DFT results

Q: What does PBEsol give for NiAgIn2 (space group Imm2)?
A: The K<sub>0</sub> is 89 GPa.